Computed values

1. Pca2₁ HfO2 with 3.12% V on cation sites and 1.56% N on anion sites, stress-free, one quasi-random Hf31VO63N cell: HSE06 (remark: not checked against measurements) computed Eg (counting any defect levels) 3.94 eV
2. complex of a Zn vacancy and added H near the a-HfO2/a-InGaZn4O7 heterointerface, 2.2 Å into the amorphous InGaZn4O7 from interface 1: HSE06 (remark: one site in one model; the defect moves or rebonds away from this site; includes a wider rearrangement of the stack; the passivant doesn't stay bonded at the defect; not checked against measurements) ΔE of the passivation reaction with H2 molecules as reference, EF = midgap of a-InGaZn4O7 (ΔE < 0 exothermic) -2.13 eV